a free-standing (100) film of 8 cation layers cut from tetragonal (P42/nmc) HfO2, indexed on a 3.6 × 3.6 × 5.2 Å cell, at -1.5% biaxial strain, bare | r2SCAN+rVV10 (remark: not checked against measurements; the film left that phase as it relaxed, and what it became depends on the search) | separation of cation layers 1 and 2 (layer 1 outermost, mean of the two faces) 1.208 Å | separation of cation layers 2 and 3 (layer 1 outermost, mean of the two faces) 2.463 Å | separation of cation layers 3 and 4 (layer 1 outermost, mean of the two faces) 1.353 Å | separation of cation layers 4 and 5 (layer 1 outermost, mean of the two faces) 2.358 Å
a free-standing (011) film of 8 cation layers cut from monoclinic (P21/c) ZrO2, at -3% biaxial strain, bare | r2SCAN+rVV10 (remark: not checked against measurements) | separation of cation layers 1 and 2 (layer 1 outermost, mean of the two faces) 1.522 Å | separation of cation layers 2 and 3 (layer 1 outermost, mean of the two faces) 2.143 Å | separation of cation layers 3 and 4 (layer 1 outermost, mean of the two faces) 1.649 Å | separation of cation layers 4 and 5 (layer 1 outermost, mean of the two faces) 2.143 Å
unsupported 8-cation-layer (111) slab cleaved from ferroelectric o-Hf0.5Zr0.5O2 (Pca21), Ps along c, interleaved Hf and Zr atomic layers, H⁺(ads) on the negative surface and OH⁻(ads) on the positive, 1 each per 45 Å² cell | r2SCAN+rVV10 (remark: not checked against measurements) | cation sublattice layer spacing L1–L2 (L1 at the positive face of the polarization P) 2.960 Å | cation sublattice layer spacing L2–L3 (L1 at the positive face of the polarization P) 2.940 Å | cation sublattice layer spacing L3–L4 (L1 at the positive face of the polarization P) 2.945 Å | cation sublattice layer spacing L4–L5 (L1 at the positive face of the polarization P) 2.946 Å | cation sublattice layer spacing L5–L6 (L1 at the positive face of the polarization P) 2.946 Å | cation sublattice layer spacing L6–L7 (L1 at the positive face of the polarization P) 2.951 Å
free-standing (01-11) film of 6 cation layers cut from hexagonal (P-3m1) La2O3, indexed with a = 3.9 Å, b = 3.9 Å, c = 6.1 Å, clean slab biaxially strained by -2% | r2SCAN+rVV10 (remark: not checked against measurements) | separation of cation layers 1 and 2 (layer 1 outermost, mean of the two faces) 2.992 Å | separation of cation layers 2 and 3 (layer 1 outermost, mean of the two faces) 3.092 Å | separation of cation layers 3 and 4 (layer 1 outermost, mean of the two faces) 3.026 Å